First-principles data

1. reaction Al(Me-amd)Cl* → Al(Me-amd)* + Cl* on Al/Cu-terminated η2-CuAl(001) (axes b < c < a), Me-amd: N,N'-dimethylacetamidinate: optB88-vdW//rev-vdW-DF2 (remark: this method puts whole depositions too far uphill) reaction energy (each species adsorbed separately) 0.73 eV